Simulation summary

triclinic HgV$_2$O$_2$F$_8$ (P-1, no. 2) by r²SCAN+rVV10 → electrons per atom (filled shells, F 2p) 5.5, band centre from the valence band top (filled shells, F 2p) -2.31 eV
BaNi(SeO3)2 (C2/c) by r²SCAN+U → electrons per atom (filled shells, Ba 5p) 6.0, band centre from the valence band top (filled shells, Ba 5p) -10.48 eV, electrons per atom (filled shells, Ni 3d) 8.2, band centre from the valence band top (filled shells, Ni 3d) -3.12 eV, electrons per atom (filled shells, Se 4p) 2.1, band centre from the valence band top (filled shells, Se 4p) -5.18 eV